First-principles data

## Al2O3(0001) (corundum structure) with a Ta(110) overlayer
r²SCAN+rVV10 results
interfacial separation: 2.11 Å

## Ag(110) (Fm-3m) on Mg2GeO4(110) (Fd-3m), coincidence cell 2
r²SCAN+rVV10 results
remark: this method failed a lab check: work of separation
interface separation energy: 1.47 J m⁻²

## Cmc21 BaZnF4(010) on I-42d CuInS2(101)
r²SCAN+rVV10 with HSE06 band edges results
band offset VBM(BaZnF4) − VBM(CuInS2): -3.73 eV
band offset CBM(BaZnF4) − CBM(CuInS2): 2.25 eV

## PtSeS/SnS bilayer
r²SCAN+rVV10 with HSE06 band edges results
band offset CBM(PtSeS) − CBM(SnS): -1.14 eV